First-principles data

Hf₂ZrGa₃Al₆ (space group Fmmm, #69) | MS-PBEl | ΔE_f -0.5 eV/atom
BeCd₄Se₂Te₃ (space group Cm, #8) | HSE | ΔE_f -0.6 eV/atom
Mg₂PtSi₂ (space group P4/mbm, #127) | r²SCAN | atomic volume 17 Å³/atom
CsH₂N (space group Cm, #8), +1% biaxial strain parallel to (100) | PET-MAD-S 1.6 (machine-learned potential) (remark: doubtful: it relaxed to a cell whose proportions differ from the given one's by over 8%) | atomic volume 18 Å³/atom